Crystal	Symmetry	Case	experimental value	Theory	Remark	Result
Re<sub>3</sub>B	R-3c, rhombohedral	-	-	r2SCAN	-	modulus of rigidity (G) 164 GPa; Young's modulus (Y) 427 GPa
Al<sub>2</sub>Au<sub>5</sub>SrAs	P2<sub>1</sub>/m, monoclinic	-	-	r2SCAN	-	net spin moment 0.00 μB per atom
InV3O8	C2/c	-	-	r2SCAN+U	-	density 4.30 g/cm^3; energy above the convex hull of competing phases 17 meV atom⁻¹
ReHfBa<sub>2</sub>N<sub>5</sub>	C2/m, monoclinic	-	-	r2SCAN	-	formation energy per atom -1.01 eV/atom
rhombohedral Zr₄ThBa₂N₈	R3̄m	-	-	r2SCAN	-	mean atomic volume 15.1 Å³ per atom
PtSi	P213	-	PtSi (B31, Pnma): band gap 0 eV (a metal, no gap)	r2SCAN	-	calculated energy gap 0.00 eV
Ca2WAl	P63/m	-	-	r2SCAN	-	density 4.93 g/cm^3; energy above the convex hull of competing phases 348 meV atom⁻¹; crystal binding energy relative to isolated atoms 3.74 eV/atom; total DOS at the Fermi energy 0.60 per eV per atom
MoTi<sub>2</sub>As<sub>5</sub>	C2/m, monoclinic	-	-	r2SCAN+rVV10	-	density 6.66 g/cm^3; energy above the convex hull of competing phases 67 meV atom⁻¹; crystal binding energy relative to isolated atoms 4.50 eV/atom; total DOS at the Fermi energy 0.13 per eV per atom
V2Pd4Cu	Immm	double counting: fixed, bands: pbesol, kelvin: 600	-	PBEsol+DMFT at 600 K with a fixed double counting	-	magnetic-ion character at the poorer band edge in DMFT, set to 0 if gapless or if a wide band determines the gap 0.00 %
RhGaFeCuO<sub>5</sub>	P3m1, trigonal	-	-	r2SCAN+U+rVV10	-	bulk modulus B<sub>0</sub> 198 GPa
V2MoO7	P21	-	-	r2SCAN+U+rVV10	the magnetic order is undecided	net spin moment 0.15 μB per atom
SrCo2GeO6	R-3c	-	-	r2SCAN+U	-	net spin moment 0.00 μB per atom
Sn<sub>13</sub>Fe<sub>4</sub>Ca<sub>3</sub>	Pm-3n, cubic	-	-	r2SCAN	-	mean atomic volume 23.1 Å³ per atom
SnGeTe<sub>2</sub>	R-3m, rhombohedral	-	-	r2SCAN+rVV10	-	density 6.13 g/cm^3; energy above the convex hull of competing phases 46 meV atom⁻¹; crystal binding energy relative to isolated atoms 3.26 eV/atom; total DOS at the Fermi energy 0.09 per eV per atom
Pr<sub>5</sub>As<sub>2</sub>O<sub>10</sub>Cl	C2/m, monoclinic	-	-	r2SCAN+rVV10	4f moments left out	net spin moment 0.00 μB per atom
Cu<sub>2</sub>AgPO<sub>4</sub>	P4/nmm, tetragonal	-	-	r2SCAN+rVV10	-	mean atomic volume 11.4 Å³ per atom